Simulation summary

When Fr$_9$Bi$_2$Sb in Immm, orthorhombic is calculated with GGA-PBEsol, the ΔH$_f$ is -0.29 eV per atom.